First-principles data

At the r2SCAN+rVV10 level, the band of the antisymmetric C-H stretch of CH3 bonded to N (the lower in wavenumber of 2 such; one mode per cell) at the reacting site after the step O-HfCl3* + MeNH2 → O-HfCl2(NHMe)* + HCl (earlier: HfCl4 binds at O-H and loses Cl as HCl) on low-cristobalite SiO2(101) (single-silanol coverage: 4.9 nm⁻²) (simulation cell of 1.6 nm²) (remark: such values missed their lab check in r2SCAN+rVV10; the product may have lower forms) shows a harmonic frequency of 3069 1/cm, a band position with Morse anharmonic correction of 2943 1/cm and an ω_harm (D in place of H) of 2275 1/cm.